{"formula": "Rh2PdSi3", "sg": "P21/c", "xc": "r²SCAN", "magnetic moment per atom [μB/atom]": 0.0}
{"formula": "B4 magnesium selenide", "xc": "HSE", "computed smallest direct gap [eV]": 3.64, "measured": "MgSe (zincblende, F-43m): band gap 4.0 eV"}
{"formula": "Hg4SiO4", "sg": "I41/a", "xc": "r²SCAN+rVV10", "computed smallest direct gap [eV]": 2.08}
{"formula": "Cu2InGaS4", "sg": "I-42m, no. 121", "xc": "AFQMC on cohesion (against r²SCAN)", "AFQMC correction to the cohesive energy [eV atom⁻¹]": 0.05}